Simulation summary

| Formula | Space group | Case | Functional | Remark | Highest zone-center phonon [cm⁻¹] |
|---|---|---|---|---|---|
| CrB-type ScSi | - | - | HISS | without LO-TO splitting | 412 |
| CsPSSe2 | Immm, no. 71 | +0.8% [100] uniaxial strain | DFT-HSE06 | without LO-TO splitting | 530 |